DFT results

Crystal & System & Functional & Remark & Result \\
\hline
bare amorphous Al2O3 & Cl atom (in ClH2Si; bonded to Si) of reacted SiH2Cl2 (split into ClH2Si (on O) and Cl (on Al)), coverage 0.90 per nm² & r²SCAN+rVV10 & one small patch, and a learned potential made the glass; other products may be lower & bond length Cl-Si 2.06 Å; height above the adsorbate-free surface's top heavy atom 1.9 Å \\
Ru(0001), with a quarter layer of O in hcp hollows (2×2) & Cl atom (in Cl3Si; bonded to Si, and to Ru of the surface; one of 4 alike) of the adsorbed product of the step Si2Cl6 → SiCl3* + SiCl3* (SiCl3 = trichlorosilyl), coverage 0.99 per nm² & r²SCAN+rVV10 & the product may have lower forms & bond length Cl-Si 2.11 Å; bond length Cl-Ru (to the surface) 2.67 Å; height above the adsorbate-free surface's top heavy atom 1.5 Å \\
clean Cu(111) & Cl atom (in a molecule with no bond to the surface; bonded to Si; one of 3 alike) of intact adsorbed Si(nPr)Cl3, coverage 1.14 per nm² & r²SCAN+rVV10 & at best metastable, as a reacted form is lower & bond length Cl-Si 2.05 Å; height above the adsorbate-free surface's top heavy atom 3.1 Å \\